## crystal of BAs grown at anion share 1 and a temperature of 900 °C, with beryllium doping of 10^18.45 per cm³
Our DFT code (r²SCAN) results
remark: in holes, at the solubility limit
log10 doping limit (cm⁻³): 19.52

## niobium-doped MoSe₂ containing 50 mol% MoTe₂, with a dopant concentration of 10^20.2 cm⁻³, after growth in 10^−0.5 bar of hydrogen at 675 °C and anion share 0.6 followed by annealing at 650 °C
VASP (PBEsol with hybrid band edges) results
remark: in holes, at the solubility limit
log10 doping limit (cm⁻³): 20.90